Simulation summary

Calculations on the reactant complex of the gas-phase protolysis RhCl3 + N2H4 → Rh(NH2NH)Cl2 + HCl (singlet) with ωB97X-D3(BJ) yield a total Hirshfeld charge of the reactant 1 fragment of -0.59 e.
With ωB97X-D3(BJ), we obtain for the prereaction complex for the ligand exchange RuCl4(g) + SiH3N(CH3)2(g) → Ru(N(CH3)2)Cl3(g) + SiH3Cl(g) (singlet) a total Hirshfeld charge of the reactant 1 fragment of -0.11 e and a magnitude of the net spin population on the first reactant's atoms of 0.00.
Calculations on the reactant complex of the gas-phase reaction HfCpCl3 + cyclo[NHSiH2NHSiH2] → Hf(NHSiH2NHSiH2(cyclo[CHCHCHCHCH]))Cl3 (singlet; second reactant: a molecular model of a silazane ring of two Si; surface modeled: silicon nitride) with ωB97X-D3(BJ) yield a total Hirshfeld charge of the reactant 1 fragment of -0.14 e.
With ωB97X-V, we obtain for an intermediate of the gas-phase reaction WCl5 + Si(NH2)4 → W(NHSi(NH2)3)Cl4 + HCl (doublet, whose only reacting bonds are the old H-N and the new W-N; second reactant: a molecular model of an amino group; surface modeled: silicon nitride) a total Hirshfeld charge of the reactant 1 fragment of -0.41 e and a net unpaired spin population on the atoms from the first reactant of 0.96.
With ωB97X-V, we obtain for the reactant complex of the gas-phase ligand exchange Mo(N(CH3)2)4 + Al(CH3)2Cl → Mo(N(CH3)2)3Cl + Al(N(CH3)2)(CH3)2 (singlet) a total Hirshfeld charge of the reactant 1 fragment of 0.20 e.
With ωB97X-D3(BJ), we obtain for the reactant complex of the gas-phase reaction CoCp(CO) + cyclo[NHSiH2NHSiH2] → CoH(cyclo[NSiH2NHSiH2])Cp(CO) (triplet; second reactant: a molecular model of a silazane ring of two Si; surface modeled: silicon nitride) a total Hirshfeld charge of the reactant 1 fragment of -0.15 e and a net unpaired spin population on the atoms from the first reactant of 1.94.
With ωB97X-D3(BJ), we obtain for the reactant complex of the gas-phase reaction MoO2Br2 + cyclo[NHSiH2NHSiH2] → MoO(cyclo[NSiH2NHSiH2])(OH)Br2 (singlet; second reactant: a molecular model of a silazane ring of two Si; surface modeled: silicon nitride) a total Hirshfeld charge of the reactant 1 fragment of -0.20 e.
With ωB97X-D3(BJ), we obtain for the product complex of the gas-phase reaction HfCp2Cl2 + cyclo[NHSiH2NHSiH2] → Hf(cyclo[NSiH2NHSiH2])Cp2Cl + HCl (singlet; second reactant: a molecular model of a silazane ring of two Si; surface modeled: silicon nitride) a total Hirshfeld charge of the reactant 1 fragment of 0.14 e.